Simulation summary

r2SCAN gives orthorhombic RhPtGa3 intermetallic [No. 71] a mean atomic volume of 16 Å^3/atom.

r2SCAN predicts that hexagonal Pd5AuAl3 intermetallic [No. 193] has a mean atomic volume of 15 Å^3/atom.

r2SCAN predicts that monoclinic HfZr2Ni2Pd2As4 [No. 6] has a mean atomic volume of 17 Å^3/atom.

r2SCAN gives monoclinic CaBi2TcO6 (calcium bismuth technetium oxide) [No. 14] a mean atomic volume of 14 Å^3/atom.

r2SCAN gives Zn2P3Cl [C2/c] a mean atomic volume of 19 Å^3/atom.

r2SCAN+rVV10 predicts that monoclinic Rb2CrU2Se6 (rubidium chromium uranium selenide) [No. 12] has a mean atomic volume of 31 Å^3/atom.

r2SCAN predicts that Mg3VNi2 [Fd-3m] has a mean atomic volume of 15 Å^3/atom.

r2SCAN+rVV10 predicts that trigonal AsP [No. 156] has a mean atomic volume of 23 Å^3/atom.